First-principles data

When ruthenium incorporated on the cobalt sublattice (next to 9 Co, 1 Fe and 2 Ni) in Co7FeNi2 (space group P-1, No. 2) (on 1 of 21 sublattice sites) is calculated with PBEsol, the energy of substitution is 0.67 eV.